compound	space group	system	functional	remark	electron affinity χ [eV]	measured
Cd3Zn2S5	-	(100) film, about 8 Å thick ({110} on the underlying cubic axes)	HSE06	-	3.7	-
Cu2CoBr4	I-42m	(101) surface, 4.9 Å film	r2SCAN	-	4.5	-
SnGeO3	P21/c	sheet, 2 layers	r2SCAN+rVV10	-	3.6	-
MgBeZn2O4(100)	#121	film thickness 4.4 Å	BEEF-vdW	-	5.4	-
Fr4RbBr5(010)	#71	film thickness 14.5 Å	HSE06	-	1.4	-
RhPCl2	#156	2D sheet, layer number N = 1	optB86b-vdW	doubtful	5.0	-
Ga5AlN3As3(10-10)	#157	film thickness 10.7 Å	PBEsol	-	4.3	-
half-Heusler TiRhSb(110)	#216	film thickness 8.6 Å	BEEF-vdW	-	4.3	-
W2TiSiC4(11-20)	#156	film thickness 8.0 Å	r2SCAN+SOC	-	4.4	-
CaZrP2	-	(11-20) thin film, thickness: approx. 9 Å, indexing: ordered cell, substitution: Mg for outermost Ca	HSE12s+SOC	-	4.4	-
In4Se3S	Pm	sheet, 1 layer	r2SCAN+D3(BJ)	doubtful	4.3	-
Te2O3F2	#2	2D sheet, layer number N = 1	HISS+SOC	-	3.2	-
YAsSe(010)	#62	film thickness 3.9 Å	r2SCAN	-	5.0	-
Pb3S2Se	C2/c	(010) surface, 19.0 Å film	PBEsol	-	4.3	-
BaScAuTe3(110)	#63	film thickness 12.5 Å	r2SCAN	doubtful: the cells may differ in a second way, such as a distortion that only some of them made, so their differences needn't come from the stated change	3.8	-
Ga2S3	-	2D sheet	r2SCAN+rVV10	-	4.6	-
Ta2W2O11	#166	2D sheet, 2 layers thick	r2SCAN+D3(BJ)	-	5.9	-
AgIn2AsSe2(100)	#119	film thickness 10.7 Å	HSE06	-	4.6	-
FrKCl2(11-20)	#166	film thickness 9.3 Å	HSE12s+SOC	-	1.3	-
BaIrPtO6(11-20)	#149	film thickness 10.6 Å	r2SCAN	-	5.4	-
HfZrTi2Se8	-	2D sheet	GAM	-	5.2	-
ScInS2	-	(11-20) thin film, thickness: approx. 7 Å, indexing: ordered cell, substitution: Te for outermost S	PBEsol	-	4.0	-
Rh2WO6(001)	#136	film thickness 9.0 Å	rMS-RPBEl	-	3.9	-
monoclinic Sr2ScSbO6(010)	-	film thickness 8.5 Å	PBEsol	-	3.9	-
InSnTe	-	2D sheet	r2SCAN	-	4.4	-
FrRuF6(11-20)	#166	film thickness 8.1 Å	HSE06	-	5.7	-
SiBiTe3	-	2D sheet	HSE06	-	3.7	-
hexagonal BN	-	2D sheet, 5 layers thick	HSE06	-	1.0	BN (cubic, F-43m): electron affinity -0.3 eV
BaAlGeF(101)	#129	film thickness 3.9 Å	PBEsol	-	2.7	-
NbS2F2	#2	2D sheet, layer number N = 1	r2SCAN+D3(BJ)-ATM+SOC	-	3.8	-
CsBi2F7	-	(100) thin film, thickness: approx. 7 Å, indexing: ordered cell, substitution: Br for outermost F	r2SCAN	-	3.6	-
InAl2P2Sb	I-4m2	(100) surface, 8.2 Å film	LAK	-	3.9	-